Calculated properties

* SiO₂(101) (α-cristobalite, 4.9 single silanols/nm²), band of the O-H stretch of OH bonded to Si (one mode per cell) at the reacting site after the step O-SiMe3* + MoO2Cl2 → O-MoO2Cl* + SiMe3Cl (earlier: SiMe3(NMe2) binds at O-H and loses NMe2 as HNMe2), 1.6 nm² cell: rev-vdW-DF2 (remark: such values missed their lab check in r2SCAN+rVV10; the product may have lower forms) harmonic vibrational wavenumber ν̃ 3713 1/cm